Crystal, Symmetry, Case, Method, Result
Sc₆In₂CN, "P4/mmm, tetragonal", 2 + 2 superlattice, r2SCAN, density 4.764 g/cm³; mean distance to the nearest neighbour 2.434 Å; lattice constant a 4.508 Å; lattice constant c 18.02 Å; mean distance from N to its 6 nearest neighbours 2.247 Å; mean distance from C to its 6 nearest neighbours 2.260 Å
Cu₃Ag₃In₂, "R3̄m, rhombohedral", 1 + 1 superlattice, r2SCAN, density 9.504 g/cm³; mean distance to the nearest neighbour 2.822 Å; lattice constant a 5.729 Å; lattice constant c 13.72 Å; mean distance from Ag to its 12 nearest neighbours 2.843 Å; mean distance from Cu to its 12 nearest neighbours 2.843 Å
Hf₂TiN, "Cmmm, orthorhombic", -, r2SCAN, density 10.61 g/cm³; mean distance to the nearest neighbour 2.177 Å; lattice constant a 4.568 Å; lattice constant b 9.172 Å; lattice constant c 3.129 Å; mean distance from Ti to its 2 nearest neighbours 2.284 Å
PtRhIn₄, "P4/mmm, tetragonal", 1 + 1 superlattice, r2SCAN, density 9.716 g/cm³; mean distance to the nearest neighbour 2.747 Å; lattice constant a 4.505 Å; lattice constant c 6.376 Å; mean distance from Rh to its 8 nearest neighbours 2.741 Å; mean distance from Pt to its 8 nearest neighbours 2.778 Å
Sc₂Rh₄Ni₂BC, "P4/mmm, tetragonal", 2 + 2 superlattice, r2SCAN, density 8.238 g/cm³; mean distance to the nearest neighbour 2.147 Å; lattice constant a 4.088 Å; lattice constant c 15.48 Å; mean distance from B to its 6 nearest neighbours 2.020 Å; mean distance from C to its 6 nearest neighbours 1.997 Å
VCrPt2, P4/mmm, 1 + 1 superlattice, PBEsol, density 15.16 g/cm³; mean distance to the nearest neighbour 2.646 Å; lattice constant a 2.646 Å; lattice constant c 7.713 Å; mean distance from V to its 12 nearest neighbours 2.690 Å; mean distance from Cr to its 12 nearest neighbours 2.657 Å
Ti₆TeS, "Amm2, orthorhombic", 1 + 1 superlattice, r2SCAN, density 5.531 g/cm³; mean distance to the nearest neighbour 2.582 Å; lattice constant a 8.062 Å; lattice constant b 3.436 Å; lattice constant c 9.685 Å; mean distance from S to its 9 nearest neighbours 2.576 Å
AgAu, "P4/nmm, tetragonal", 4 + 4 superlattice, r2SCAN, density 14.38 g/cm³
Sc2Cu4Al3Ga3, P6/mmm, 1 + 1 superlattice, r2SCAN, density 5.681 g/cm³; mean distance to the nearest neighbour 2.576 Å; lattice constant a 5.176 Å; lattice constant c 7.989 Å; mean distance from Al to its 8 nearest neighbours 2.540 Å; mean distance from Ga to its 8 nearest neighbours 2.542 Å
Nb₅Ru, "C2/m, monoclinic", -, r2SCAN, density 9.139 g/cm³; mean distance to the nearest neighbour 2.786 Å; lattice constant a 10.30 Å; lattice constant b 3.249 Å; lattice constant c 6.482 Å; β of the conventional cell 108.7 °
Ni₃Pd₃Sn₂, "P2₁/m, monoclinic", 2 + 2 superlattice, r2SCAN, density 10.51 g/cm³; mean distance to the nearest neighbour 2.611 Å; lattice constant a 4.685 Å; lattice constant b 5.592 Å; lattice constant c 8.839 Å; β of the conventional cell 91.82 °
AlInGa₂As₄, "Pm, monoclinic", 1 + 1 superlattice, HSE06, density 4.979 g/cm³; mean distance to the nearest neighbour 2.478 Å; lattice constant a 7.085 Å; lattice constant b 4.088 Å; lattice constant c 7.094 Å; β of the conventional cell 109.5 °
CuPtCo2O4, P2/m, 1 + 1 superlattice, r2SCAN, density 9.114 g/cm³; mean distance to the nearest neighbour 1.905 Å; lattice constant a 4.888 Å; lattice constant b 2.806 Å; lattice constant c 6.077 Å; β of the conventional cell 105.7 °
NbMoC₂, "P6₃/mmc, hexagonal", -, r2SCAN, density 7.971 g/cm³; mean distance to the nearest neighbour 2.223 Å; lattice constant a 3.003 Å; lattice constant c 11.36 Å; mean distance from C to its 6 nearest neighbours 2.241 Å
V₂SnSb, "Pmma, orthorhombic", 2 + 2 superlattice, r2SCAN, density 7.281 g/cm³; mean distance to the nearest neighbour 2.715 Å; lattice constant a 9.447 Å; lattice constant b 4.554 Å; lattice constant c 10.89 Å; mean distance from Sn to its 6 nearest neighbours 2.759 Å
BaSrMgZnN, "Pmm2, orthorhombic", 2 + 2 superlattice, r2SCAN, density 4.229 g/cm³; mean distance to the nearest neighbour 2.620 Å; lattice constant a 4.135 Å; lattice constant b 5.598 Å; lattice constant c 11.15 Å; mean distance from Ba to its 2 nearest neighbours 2.862 Å
AlYAg₂, "Fm3̄m, cubic", -, r2SCAN, density 7.013 g/cm³; mean distance to the nearest neighbour 2.943 Å; lattice constant a 6.797 Å; mean distance from Al to its 8 nearest neighbours 2.943 Å
VMoGe4, Cmme, 2 + 2 superlattice, r2SCAN, density 8.194 g/cm³; mean distance to the nearest neighbour 2.653 Å; lattice constant a 4.654 Å; lattice constant b 8.194 Å; lattice constant c 9.298 Å; mean distance from Mo to its 10 nearest neighbours 2.704 Å
KGaS₂, "C2, monoclinic", -, r2SCAN, density 2.342 g/cm³; mean distance to the nearest neighbour 2.497 Å; lattice constant a 12.05 Å; lattice constant b 6.994 Å; lattice constant c 5.986 Å; β of the conventional cell 103.6 °
LuScSe4, P4/nmm, 2 + 2 superlattice, r2SCAN, density 6.993 g/cm³; mean distance to the nearest neighbour 2.838 Å; lattice constant a 3.982 Å; lattice constant c 16.05 Å; mean distance from Lu to its 9 nearest neighbours 2.958 Å; mean distance from Sc to its 9 nearest neighbours 2.907 Å
Nb2NiRu, Pmmm, 3 + 3 superlattice, r2SCAN, density 9.621 g/cm³; mean distance to the nearest neighbour 2.671 Å; lattice constant a 3.615 Å; lattice constant b 4.032 Å; lattice constant c 12.28 Å; mean distance from Ru to its 14 nearest neighbours 2.928 Å
Co₂CuSn, "Amm2, orthorhombic", -, PBEsol, density 9.810 g/cm³; mean distance to the nearest neighbour 2.513 Å; lattice constant a 4.185 Å; lattice constant b 5.246 Å; lattice constant c 9.256 Å; mean distance from Co to its 12 nearest neighbours 2.611 Å
In₂SbAs, "P4/nmm, tetragonal", 2 + 2 superlattice, r2SCAN, density 6.883 g/cm³; mean distance to the nearest neighbour 2.831 Å; lattice constant a 4.181 Å; lattice constant c 11.77 Å; mean distance from As to its 6 nearest neighbours 2.903 Å; mean distance from Sb to its 6 nearest neighbours 3.003 Å
Sc2B, Fd-3m, -, r2SCAN, density 2.613 g/cm³; mean distance to the nearest neighbour 2.392 Å; lattice constant a 10.08 Å; mean distance from B to its 6 nearest neighbours 2.392 Å